DFT results

Within r²SCAN, La4NiPt (space group P21/m, monoclinic) is found to have a single-crystal elastic constant C44 of 18.0 GPa, a single-crystal elastic constant C55 of 21.3 GPa, a single-crystal elastic constant C66 of 5.3 GPa, a single-crystal elastic constant C15 of -8.8 GPa, a single-crystal elastic constant C25 of -0.7 GPa and a single-crystal elastic constant C35 of -3.7 GPa.
Fe19GaN5 (space group P4/m, tetragonal) was studied in r²SCAN, where its calculated band gap equals 0.00 eV.
Within r²SCAN+rVV10 shifted to the HSE06 gap, Ba3InSb3 (space group Cmce) is found to have a calculated absorption onset energy minus bandgap of 0.33 eV, an E_onset (direct absorption, α = 10/μm) of 1.71 eV, an absorption coefficient at 589 nm from direct transitions of 21 per μm and an ideal solar conversion efficiency of a 0.5 micron thick PV cell without phonon-assisted absorption of 18.3 %.
BaLa2Ni (space group R3m, rhombohedral) was studied in r²SCAN (remark: elastically unstable), where its single-crystal elastic constant C11 equals 23.0 GPa, its single-crystal elastic constant C12 equals 28.6 GPa, its single-crystal elastic constant C13 equals 12.3 GPa, its single-crystal elastic constant C33 equals 26.2 GPa, its single-crystal elastic constant C44 equals 6.0 GPa and its single-crystal elastic constant C14 equals 0.5 GPa.
RhIr (space group I41/amd, tetragonal) was studied in r²SCAN, where its mean imaginary part of the interband dielectric function from 800 to 2500 nm equals 77.
V2FeSi (space group Ama2, orthorhombic) was studied in r²SCAN (remark: metallic, and in good metals electrons carry most of the heat), where its Pugh ratio (K/G) equals 1.47, its longitudinal wave speed c_L equals 7.25 km s⁻¹, its v_t equals 4.33 km s⁻¹, its mean sound velocity v_m equals 4.79 km s⁻¹, its θ_Debye equals 622 K and its minimum phonon thermal conductivity equals 1.7 W/mK.
Within HSE06, In3Se2 (space group Fdd2) is found to have a bandgap calculated with spin–orbit coupling (SOC) of 0.00 eV.
Rh6AuZn5 (space group Immm, orthorhombic) was studied in r²SCAN, where its worst-axis ρ_0λ equals 13.9 ×10⁻¹⁶ Ω m².
Ta2Nb6V (space group P-1, triclinic) was studied in r²SCAN, where its unscreened plasma frequency equals 4.61 eV, its rms electron group velocity at E_F equals 3.38 ×10⁵ m/s, its figure of merit ρ_0λ equals 8.55 ×10⁻¹⁶ Ω m², its minimum plasma energy ħω_p equals 4.42 eV, its largest principal plasma frequency equals 4.72 eV and its ρ × λ (best axis) equals 8.08 ×10⁻¹⁶ Ω m².
Within r²SCAN with spin–orbit coupling, C12H10N10Zn (space group P-1, triclinic) is found to have a spin-orbit-induced spin splitting in the valence band of 0.00 meV, a spin-splitting coefficient α_VB of 0.00 eV Å, a conduction band spin-splitting energy of 0.00 meV and a conduction-band spin-splitting coefficient α of 0.00 eV Å.
Rb2LiCrO4 (space group Fddd, orthorhombic) was studied in r²SCAN+U, where its net magnetic moment μ equals 0.00 μB per atom.
Within GW (G₀W₀@r²SCAN), Sr2Zr3O8 (space group C2/m, monoclinic) is found to have a calculated band gap of 6.29 eV.
Within r²SCAN, RaCl2·H2O (space group Pnma, orthorhombic) is found to have a volume per atom of 20.2 Å3/atom.
Within r²SCAN, Ba3PdPt (space group C2/m, monoclinic) is found to have a real permittivity ε′ at 633 nm of 1.9 and an imaginary relative permittivity (2nk) at 633 nm of 9.3.
Within r²SCAN+U, Ac2MnIrO8 (space group P-1, triclinic) is found to have a volume per atom of 14.7 Å3/atom.
Within r²SCAN, Sc5Ga2 (space group Ibam) is found to have a volume per atom of 21.4 Å3/atom.